First-principles data

Formula	Case	Functional	Remark	Result
amorphous In-Ga-Zn-O (In:Ga:Zn = 1:3:6)	Ga atom (neighbours O at 1.86, 1.89 and 1.90 Å; nearest metal Ga at 2.65 Å; 1.73 Å from the defect) at an O vacancy holding one H (charge 0; as H on metal; the missing O was bonded to 1 In, 2 Ga and 1 Zn; nearest metals Ga at 1.7 Å, Ga at 1.9 Å, Zn at 1.9 Å, In at 2.6 Å and Ga at 3.2 Å)	DFT (r2SCAN)	not checked against measurements; a learned potential made the glass; this method's Ga and In couplings were 30 to 70% too small in two measured radicals; the isotropic part lacks core polarization; this form is never the stable one in HSE06	isotropic ⁶⁹Ga hyperfine coupling 1331 MHz; principal ⁶⁹Ga hyperfine value (smallest in size) 1282 MHz; principal ⁶⁹Ga hyperfine value (middle in size) 1283 MHz; principal ⁶⁹Ga hyperfine value (largest in size) 1426 MHz
amorphous Ga-Zn mixed oxide with a molar Ga-to-Zn ratio of 2:1	Ga atom (neighbours O at 1.81, 1.83, 1.86 and 1.96 Å; nearest metal Zn at 2.74 Å; 4.65 Å from the defect) at an O vacancy (charge +1; the missing O was bonded to 3 Ga; nearest metals Ga at 1.8 Å, Ga at 1.9 Å, Ga at 2.7 Å, Ga at 3.4 Å and Zn at 3.4 Å)	LAK on r2SCAN geometries	not checked against measurements; a learned potential made the glass; the isotropic part lacks core polarization; this form is never the stable one in HSE06	isotropic ⁶⁹Ga hyperfine coupling 103 MHz; principal ⁶⁹Ga hyperfine value (smallest in size) 99.0 MHz; principal ⁶⁹Ga hyperfine value (middle in size) 100 MHz; principal ⁶⁹Ga hyperfine value (largest in size) 110 MHz
a-Ga2O3	metal with the most spin at an O vacancy holding one H (charge 0; with one electron trapped on metals)	LAK on r2SCAN geometries	not checked against measurements; a learned potential made the glass; the isotropic part lacks core polarization; such forms are almost never the stable ones; some sites may ionize in a larger cell	isotropic ⁶⁹Ga hyperfine coupling (mean over 23 sites where that is Ga) 2683 MHz; isotropic ⁶⁹Ga hyperfine coupling (lowest of 23 sites where that is Ga) 1002 MHz; isotropic ⁶⁹Ga hyperfine coupling (highest of 23 sites where that is Ga) 4836 MHz; scatter (1σ) of the isotropic ⁶⁹Ga hyperfine coupling (over 23 sites where that is Ga) 1156 MHz; isotropic ⁶⁹Ga hyperfine coupling (mean over the 11 sites where it's bonded to 3 O) 2613 MHz; isotropic ⁶⁹Ga hyperfine coupling (mean over the 5 sites where it's bonded to 3 O and 1 H) 2963 MHz
amorphous In-Ga-Zn oxide (In:Ga:Zn = 1:2:1)	Ga atom (neighbours O at 1.80, 1.85 and 1.89 Å; nearest metal Ga at 2.83 Å; 1.79 Å from the defect) with the most spin in its sphere at an O vacancy (charge +1; the missing O was bonded to 3 Ga; nearest metals Ga at 1.8 Å, Ga at 1.8 Å, Ga at 2.4 Å, Ga at 3.3 Å and Zn at 3.4 Å)	HSE06 on r2SCAN geometries	not checked against measurements; a learned potential made the glass; this method's Ga and In couplings were 30 to 70% too small in two measured radicals; the isotropic part lacks core polarization; this form is never the stable one in HSE06	isotropic ⁶⁹Ga hyperfine coupling 1215 MHz; principal ⁶⁹Ga hyperfine value (smallest in size) 1153 MHz; principal ⁶⁹Ga hyperfine value (middle in size) 1155 MHz; principal ⁶⁹Ga hyperfine value (largest in size) 1338 MHz